InSn3 (space group #139)
functional: r2SCAN
remark: doubtful: it includes the strain energy of another functional's geometry
formation energy per atom: 0.2 eV atom⁻¹

SnGeS4 (space group #156)
functional: PBE+D3(BJ)
incompressibility: 38 GPa

Zn4Te3Se (space group P-43m)
functional: PBEsol
longitudinal acoustic velocity (polycrystalline average): 3.899 km/s
transverse acoustic velocity v_T in polycrystalline form: 2.086 km/s
Debye temperature Θ_D from the average sound velocity: 232.6 K

KMo2AgC2 (space group #187), neutral C vacancy (V_C), 24-atom cell, μ_i = μ_i(pure element)
functional: r2SCAN+rVV10
remark: doubtful: it includes the strain energy of another functional's geometry
ΔE_f: 1.1 eV

zirconium titanate (ZrTiO4) (space group #5)
functional: PBEsol
formation energy per atom: -3.3 eV atom⁻¹
measured: ZrTiO4 (Pbcn): formation enthalpy = -2024.1 kJ/mol, or -3.4964 eV/atom (298 K)

(001) orthorhombic indium(II) sulfide surface (space group #58), 3.9 Å thick
functional: PBEsol
theoretical electronic band gap: 1.4 eV
measured: bulk InS (β, orthorhombic, Pnnm): band gap = 2.07 eV (indirect)

(010) NiSi2P3 surface (space group #44), 11.1 Å thick
functional: r2SCAN
workfunction: 5.7 eV

α-ZrSi (space group Pnma), (100) surface, 14.0 Å film
functional: PBEsol
remark: doubtful: it includes the strain energy of another functional's geometry
surface formation energy: 2.6 J/m²

AgSi4 (space group Fmmm), (100) surface, 9.8 Å film
functional: MACE-MPA-0 (machine-learned potential)
surface formation energy: 0.3 J/m²

Tl2Ga2SeS3 (space group #28)
functional: PBE
orientationally averaged effective hole mass (harmonic average): 0.576 m₀

CaMg2 (space group #194), substitutional Sc on the Ca site (Sc_Ca), 1/12 substitution
functional: PBEsol
remark: doubtful
substitutional energy: 0.6 eV

4Hc-TaSe2 (space group P63mc), sheet, 2 layers
functional: PBE+D3(BJ)
density of states N(E) averaged over approximately E_F ± 0.2 eV: 0.782 states/eV per atom

FeB-type titanium monosilicide (space group #62), neutral native Ti interstitial (Ti_i), 32-atom supercell, Ti-rich conditions
functional: PBEsol
remark: doubtful: it includes the strain energy of another functional's geometry
ΔE_f: 5.1 eV

(010) Ti2HfCN2 surface (space group #44), 6.5 Å thick
functional: LDA
remark: doubtful: it includes the strain energy of another functional's geometry
surface formation energy: 1.9 J/m²

BiSbSeTe2, neutral Te antisite on the Se site (Te_Se) in a sheet, 35-atom supercell
functional: PBEsol
remark: doubtful
E_vac − E_CBM: 3.6 eV

(11-20) Zn2STe surface (space group #160), 4.1 Å thick
functional: PET-MAD-S 1.6+D3(BJ) (machine-learned potential)
surface formation energy: 0.4 J/m²

(001) MoOSe surface (space group #198), 5.6 Å thick
functional: r2SCAN
remark: doubtful: the cells may differ in a second way, such as a distortion that only some of them made, so their differences needn't come from the stated change
E_vac − E_CBM: 4.7 eV

(11-20) PtHg2GaPb2 surface (space group #166), 4.7 Å thick
functional: PBE
mean nearest-neighbour distance: 2.757 Å
film thickness measured between the outermost atomic centers: 3.462 Å
minimum distance between any two atoms: 2.719 Å

Li4PH (space group #15), neutral P vacancy (V_P), 24-atom supercell
functional: r2SCAN
theoretical largest E_g near the Fermi energy: 0.653 eV
theoretical highest occupied to lowest unoccupied eigenvalue gap: 0.000 eV

Hf2RuNi (space group Fm-3m), (110) surface, 4.5 Å film
functional: PBE
workfunction: 3.8 eV

tin(II) fluoride (SnF2) (space group #92), (001) surface, 10.6 Å thick
functional: LDA
theoretical electronic band gap: 2.4 eV

(100) WTiSi2 surface (space group #44), 7.7 Å thick
functional: PBEsol
workfunction: 4.0 eV

ScInN2 (space group R-3m), neutral N vacancy, under -2% of biaxial strain in the (0001) plane ({111} on the underlying cubic axes), 28-atom cell, from the pure elements
functional: PET-OMat-S (machine-learned potential)
ΔE_f: 2.3 eV

hafnium zirconate (HfZrO4) (space group #11), (010) surface, 7.1 Å thick
functional: PBE
ionization potential (IP): 5.8 eV

(010) monoclinic zirconium oxide surface, 7.9 Å thick
functional: PBE
E_vac − E_CBM: 1.7 eV
measured: ZrO2 (phase not stated): electron affinity = 2.5 eV

TaNbC2 (space group R-3m)
functional: PBE
density of states N(E) averaged over approximately E_F ± 0.4 eV: 0.330 states/eV per atom

lead(II) metasilicate (PbSiO3) (space group #221)
functional: HSE06@PBE
theoretical largest E_g near the Fermi energy: 2.769 eV
theoretical highest occupied to lowest unoccupied eigenvalue gap: 2.769 eV

GaAl3As3Bi (space group #160)
functional: r2SCAN
atomic volume: 25 A^3/atom

(111) Na2PtH6 surface (space group #225), 12.5 Å thick
functional: PBE0@PBE
theoretical direct band gap: 5.587 eV

monoclinic KO3Cl (space group P21/m), Te substituting for Cl, 1 in 8
functional: PBE
cell spin magnetic moment: 1 μB
maximum local spin moment: 0.264 μB

(100) SrAuSi3 surface (space group #107), 6.6 Å thick
functional: LDA
workfunction: 3.9 eV

body-centered cubic gold, substitutional Ta (Ta_Au), 1/32 substitution
functional: PBEsol
density of states N(E) averaged over approximately E_F ± 0.4 eV: 0.304 states/eV per atom